PtSO₄ (space group C2/c, no. 15) by r2SCAN => cohesive energy with spin-orbit coupling 4.20 eV/atom
Ta₅Hf (space group Cmmm, no. 65) by r2SCAN => mean Bader charge (Hf) 0.91 e, mean Bader charge (Ta) -0.18 e
C₂₄H₂₀I₂N₄O₁₀ (space group P-1, no. 2) by r2SCAN+rVV10 => mean Bader basin volume (C) 9.6 Å³, mean Bader basin volume (H) 4.8 Å³, mean Bader basin volume (O) 16.5 Å³, mean Bader basin volume (N) 11.3 Å³, mean Bader basin volume (I) 42.5 Å³
Pu₃HgTl₄O₁₂ (space group Im-3m, no. 229) by HSE06 => theoretical band gap 1.33 eV
Ga₂In₆Ca (space group C2/m, no. 12) by r2SCAN => plasma frequency 5.90 eV, rms Fermi velocity 9.34 ×10⁵ m/s, resistivity times mean free path 14.3 ×10⁻¹⁶ Ω m², lowest plasma frequency 4.50 eV, highest plasma frequency 6.63 eV, resistivity times mean free path along best axis 11.8 ×10⁻¹⁶ Ω m²
Ru₂KCs₃O₈ (space group P-3m1, no. 164) by r2SCAN => electrons per atom (filled shells, O 2p) 4.8, band centre from the valence band top (filled shells, O 2p) -3.69 eV
AuCoZr₂ (space group Amm2, no. 38) by r2SCAN => electrons per atom (filled shells, Zr 4d) 3.1, band centre from the Fermi level (filled shells, Zr 4d) -2.12 eV, electrons per atom (filled shells, Co 3d) 7.8, band centre from the Fermi level (filled shells, Co 3d) -2.01 eV, electrons per atom (filled shells, Au 5d) 9.4, band centre from the Fermi level (filled shells, Au 5d) -5.89 eV
Ni₅LaSi₂ (space group Immm, no. 71) by r2SCAN => shear modulus 66.6 GPa, Young's modulus 173 GPa, Poisson ratio 0.30, density 7.31 g/cm³, hydrostatic bulk modulus 144 GPa, universal anisotropy index 0.62